Calculated properties

| Crystal | Space group | System | Theory | Result |
|---|---|---|---|---|
| Ca1 F2 K1 N1 Sr1 | R3m | - | the study of doping limits (r2SCAN, against HSE06's band edges) | E_C − E_F at the n-type doping limit 0.14 eV; E_F − E_V at the p-type doping limit 1.30 eV; lesser of the p-type doping limit above E_V and the n-type doping limit below E_C 0.14 eV |
| iron titanium oxide Fe13Ti7O30 | P1 | - | r2SCAN+U | net magnetization 0.08 Bohr magnetons per atom |
| monoclinic CoSb2 | - | (21-1) surface, non-spin-polarized | r2SCAN | E_vac − E_F 4.69 eV |
| BaWS4 | I41/a | - | HSE06+D3 | volume per atom 27.1 Å³/atom |